Simulation summary

1. N-Nb2O5 (space group C2/m), +1% biaxial strain in the (001) plane: HSE06 hybrid DFT calculated minimum vertical band gap 3.546 eV, strain energy 3.637 meV atom⁻¹, mean in-plane stress (negative in compression) 4.106 GPa [measured: unstrained Nb2O5 (orthorhombic, Pbam): band gap 3.5 eV]
2. In2HfSiO7 (space group Cm), +0.8% uniaxial strain along [001]: GW (G₀W₀@HSE06) calculated minimum vertical band gap 5.228 eV
3. Cd$_2$Mg$_2$RbKCs$_2$Sb$_4$ (space group #42), +1.2% uniaxial strain along [100]: M11 calculated minimum vertical band gap 4.884 eV
4. MgHgSe2 (space group P-4m2): r²SCAN50 calculated minimum vertical band gap 3.686 eV
5. H$_4$Hg$_2$N$_2$BrCl (space group #25): DD-r²SCANH calculated minimum vertical band gap 4.618 eV
6. C$_6$H$_6$N$_2$O$_4$Se (space group #9), on the lattice of C6H6N2O4S: r²SCAN+D4 calculated minimum vertical band gap 2.876 eV
7. C4H12I4N2 (space group P-1), at 3 GPa: HISS calculated minimum vertical band gap 3.030 eV, hole eff. mass (directional harmonic avg.) 1.111 m₀
8. Sr2SiH8 (space group C2/m): GW (G₀W₀@r²SCAN) calculated minimum vertical band gap 5.033 eV
9. Ti$_2$ZrBa$_3$O$_9$ (space group #38), -1% biaxial strain in the (001) plane: HSE06 hybrid DFT calculated minimum vertical band gap 3.683 eV
10. C$_4$H$_8$N$_2$O$_4$ (space group #12), +2.4% shear strain between [100] and [010]: rVV10 calculated minimum vertical band gap 2.827 eV
11. wurtzite-stannite SnZnCu$_2$S$_4$, at 8 GPa: AM05 calculated minimum vertical band gap 0.648 eV
12. K2Cd2STeSe (space group Cm), -0.75% biaxial strain in the (001) plane: vdW-DF2 calculated minimum vertical band gap 1.245 eV
13. AlIn$_5$P$_4$As$_2$ (space group #156), +3% biaxial strain in the (11-20) plane, other dimensions held: HSEsol calculated minimum vertical band gap 0.470 eV
14. AuAgRb$_2$Cs$_2$P$_2$ (space group #5), +1.2% shear strain between [010] and [100]: DD-PBE0 calculated minimum vertical band gap 1.779 eV
15. KCsTeF$_6$ (space group #149): HSE06 hybrid DFT calculated minimum vertical band gap 5.410 eV, median ħω of optical transitions 11.94 eV
16. Be$_3$Cd$_2$Te$_5$ (space group #119): r2SCAN meta-GGA calculated minimum vertical band gap 2.183 eV